Simulation summary

1. BiNbO4 (space group C2/c): r2SCAN distance to the convex hull 21 meV/atom, crystal binding energy relative to isolated atoms 5.63 eV/atom, theoretical density 7.26 g/cm³, formation energy with SOC -2.206 eV/atom [lab value: BiNbO4 (phase not stated): density 7.297 g/cm³ (from XRD lattice parameters)]
2. monoclinic Sr₂Hf₃O₈ (strontium hafnium oxide) (space group C2/m, monoclinic): r2SCAN distance to the convex hull 69 meV/atom, crystal binding energy relative to isolated atoms 7.11 eV/atom, theoretical density 7.07 g/cm³, formation energy with SOC -3.615 eV/atom
3. CsSbO2 (space group C2/c): r2SCAN distance to the convex hull 0.0 meV/atom, crystal binding energy relative to isolated atoms 3.86 eV/atom, theoretical density 4.94 g/cm³, formation energy with SOC -1.627 eV/atom
4. Nb3SBr7 (space group P3m1): r2SCAN+rVV10 distance to the convex hull 0.0 meV/atom, crystal binding energy relative to isolated atoms 4.27 eV/atom, theoretical density 5.22 g/cm³